DFT-HSE06 predicts that Hg₃PbTe₄ in Cm (remark: doubtful: it includes the strain energy of another functional's geometry) has an energy relative to the Amm2 ordering of 0.056 meV atom⁻¹.
r2SCAN+D4 gives AlGaB₂As₄ in Imm2 (remark: doubtful: it includes the strain energy of another functional's geometry) an energy relative to the Amm2 ordering of 31.24 meV atom⁻¹.
r2SCAN+SOC gives SrLaAgZn in Cm (remark: doubtful: it includes the strain energy of another functional's geometry) an energy relative to the Amm2 ordering of -3.138 meV atom⁻¹.
DFT-PBEsol predicts that HgAg₂Yb₃Ge₃ in Imm2 has an energy relative to the Amm2 ordering of 0.489 meV atom⁻¹.